Simulation summary

| Compound | Symmetry | Case | Functional | Remark | Result |
|---|---|---|---|---|---|
| MgSb2O4 | P42/mbc | interstitial Sb | r²SCAN with HSE06 band edges | further charges may be stable | transition level above valence band (+3/+2) 1.73 eV; transition level below conduction band (+3/+2) 1.69 eV; transition level above valence band (+2/+1) 1.79 eV; transition level below conduction band (+2/+1) 1.63 eV; transition level above valence band (+1/0) 2.18 eV; transition level below conduction band (+1/0) 1.25 eV |
| (001) Ni2SeTaTe surface | Pnma | TeSe termination above 2 Ni | r²SCAN+rVV10 | - | cleavage energy 24.8 meV/Å²; tensile surface stress averaged over directions 0.2 N/m |
| CdGaPS | R3m | vacancy on the P sublattice, in the growth limit that most favours this defect | r²SCAN with HSE06 band edges | further charges may be stable | formation energy with Fermi level at valence band top (charge -3) 8.51 eV |
| Bi3IrO7 | P-1 | - | DFT-r2SCAN | - | net magnetic moment 0.0 μB per atom |
| columbite magnesium niobate | - | interstitial H atom | DD-RSH-CAM | - | transition level above valence band (+1/0) 4.71 eV; transition level below conduction band (+1/0) 1.82 eV; transition level above valence band (0/-1) 6.43 eV; transition level below conduction band (0/-1) 0.10 eV |
| (010) NiPt3 surface | Cmmm | 2 Pt termination above NiPt and, on the other side, NiPt termination above 2 Pt | DFT-r2SCAN | - | mean surface energy 2.18 J/m²; mean tensile surface stress averaged over directions 2.3 N/m |
| (001) AuBaSbTe3 surface | P2_1/m | Te termination above Sb, Te and Ba, from the bulk band edges | DFT-HSE06 | - | electron affinity 4.3 eV |
| (101) Li2S3Sn surface | C2/c | Li2S3Sn termination above Li2S3Sn | DFT-r2SCAN | - | outer atoms move out from slab middle (Sn) -0.20 Å |